Calculated properties

[HSE06] orthorhombic MgGa2GeN4 in Pmn2_1: calculated VBM–CBM gap = 3.68 eV